First-principles data

Q: What does GGA-PBEsol give for a KTmS$_{2}$(11$\bar{2}$0) slab (R$\bar{3}$m) (6.0 Å film)?
A: The mean distance to the nearest neighbour is 2.736 Å, the distance between the film's outermost nuclei is 4.379 Å and the shortest distance between two atoms is 2.575 Å.